crystal	symmetry	method	K0 [GPa]
orthorhombic V₂NaO₄	Pnma, No. 62	DFT (r2SCAN)	168